First-principles data

Within r²SCAN, BaCa2LaCu (P4/mmm) is found to have a field gradient Vzz (Ba) of 1.62 ×10²¹ V/m², a field gradient's asymmetry (Ba) of 0.00, a quadrupole coupling size (Ba) of 9.27 MHz, a highest NQR line (Ba) of 4.63 MHz, a field gradient Vzz (Ca) of -4.60 ×10²¹ V/m² and a field gradient's asymmetry (Ca) of 0.13.
Within r²SCAN, Au2GaBi2 (C2/m) is found to have a field gradient Vzz (Ga) of 4.31 ×10²¹ V/m², a field gradient's asymmetry (Ga) of 0.73, a quadrupole coupling size (Ga) of 17.8 MHz and a highest NQR line (Ga) of 9.67 MHz.
Hf10NbAlSb4 (I422) was studied in r²SCAN, where its field gradient Vzz (Nb) equals 1.03 ×10²¹ V/m², its field gradient's asymmetry (Nb) equals 0.00, its quadrupole coupling size (Nb) equals 8.00 MHz, its highest NQR line (Nb) equals 1.33 MHz, its field gradient Vzz (Al) equals -1.28 ×10²¹ V/m² and its field gradient's asymmetry (Al) equals 0.00.
Within r²SCAN, YNi4Ge2 (P42/mnm) is found to have a field gradient Vzz (Y) of -2.01 ×10²¹ V/m², a field gradient's asymmetry (Y) of 0.05, a field gradient Vzz (Ni) of -0.84 ×10²¹ V/m², a field gradient's asymmetry (Ni) of 0.40, a quadrupole coupling size (Ni) of 3.31 MHz and a highest NQR line (Ni) of 1.70 MHz.
Within r2SCAN+rVV10, C7H19Cl2N3OPtS (Cc) is found to have a field gradient Vzz (O) of 15.1 ×10²¹ V/m², a field gradient's asymmetry (O) of 0.10, a quadrupole coupling size (O) of 9.35 MHz, a highest NQR line (O) of 2.80 MHz, a field gradient Vzz (S) of -8.68 ×10²¹ V/m² and a field gradient's asymmetry (S) of 0.55.
Within r²SCAN, BaYMg17 (R3m) is found to have a field gradient Vzz (Ba) of -0.70 ×10²¹ V/m², a field gradient's asymmetry (Ba) of 0.00, a quadrupole coupling size (Ba) of 3.97 MHz, a highest NQR line (Ba) of 1.99 MHz, a field gradient Vzz (Y) of 0.05 ×10²¹ V/m² and a field gradient's asymmetry (Y) of 0.00.
NiGeSbO6 (P-31c) was studied in r2SCAN+U, where its field gradient Vzz (O) equals -10.1 ×10²¹ V/m², its field gradient's asymmetry (O) equals 0.41, its quadrupole coupling size (O) equals 6.25 MHz and its highest NQR line (O) equals 1.82 MHz.
LaPd6Cu6 (Immm) was studied in r²SCAN, where its field gradient Vzz (La) equals 0.73 ×10²¹ V/m², its field gradient's asymmetry (La) equals 0.50, its quadrupole coupling size (La) equals 3.62 MHz and its highest NQR line (La) equals 0.756 MHz.
Ca2SnBi (P4/mmm) was studied in r2SCAN+rVV10, where its field gradient Vzz (Ca) equals 1.14 ×10²¹ V/m², its field gradient's asymmetry (Ca) equals 0.51, its quadrupole coupling size (Ca) equals 1.13 MHz, its highest NQR line (Ca) equals 0.235 MHz, its field gradient Vzz (Sn) equals -26.3 ×10²¹ V/m² and its field gradient's asymmetry (Sn) equals 0.00.
Cs3Pu2Cl9 (R-3c) was studied in r2SCAN+U, where its field gradient Vzz (Cs) equals -2.99 ×10²¹ V/m², its field gradient's asymmetry (Cs) equals 0.09, its quadrupole coupling size (Cs) equals 0.248 MHz and its highest NQR line (Cs) equals 0.053 MHz.
C17H15BrF3NO3 (P21) was studied in r2SCAN+rVV10, where its field gradient Vzz (N) equals -3.07 ×10²¹ V/m², its field gradient's asymmetry (N) equals 0.08, its quadrupole coupling size (N) equals 1.52 MHz, its highest NQR line (N) equals 1.17 MHz, its field gradient Vzz (Br) equals 74.1 ×10²¹ V/m² and its field gradient's asymmetry (Br) equals 0.12.
Sn2BiSb2 (R-3m) was studied in r2SCAN+rVV10, where its field gradient Vzz (Sn) equals -2.48 ×10²¹ V/m², its field gradient's asymmetry (Sn) equals 0.00, its field gradient Vzz (Bi) equals -2.87 ×10²¹ V/m², its field gradient's asymmetry (Bi) equals 0.00, its quadrupole coupling size (Bi) equals 29.2 MHz and its highest NQR line (Bi) equals 4.87 MHz.
Within r2SCAN+rVV10, Ba2HgO2At2 (C2/m) is found to have a field gradient Vzz (Ba) of 9.93 ×10²¹ V/m², a field gradient's asymmetry (Ba) of 0.86, a quadrupole coupling size (Ba) of 56.7 MHz, a highest NQR line (Ba) of 31.7 MHz, a field gradient Vzz (O) of 12.8 ×10²¹ V/m² and a field gradient's asymmetry (O) of 0.01.
Within r²SCAN, NaAg2Bi3S6 (C2/m) is found to have a field gradient Vzz (Na) of 0.10 ×10²¹ V/m², a field gradient's asymmetry (Na) of 0.03, a quadrupole coupling size (Na) of 0.252 MHz, a highest NQR line (Na) of 0.126 MHz, a field gradient Vzz (Ag) of -0.65 ×10²¹ V/m² and a field gradient's asymmetry (Ag) of 0.65.
Ca2Au7Al3 (P2/m) was studied in r²SCAN, where its field gradient Vzz (Ca) equals 2.37 ×10²¹ V/m², its field gradient's asymmetry (Ca) equals 0.50, its quadrupole coupling size (Ca) equals 2.34 MHz and its highest NQR line (Ca) equals 0.488 MHz.
YMgNi2Ga2 (P-3m1) was studied in r²SCAN, where its field gradient Vzz (Y) equals -3.76 ×10²¹ V/m², its field gradient's asymmetry (Y) equals 0.00, its field gradient Vzz (Mg) equals 0.67 ×10²¹ V/m², its field gradient's asymmetry (Mg) equals 0.00, its quadrupole coupling size (Mg) equals 3.22 MHz and its highest NQR line (Mg) equals 0.965 MHz.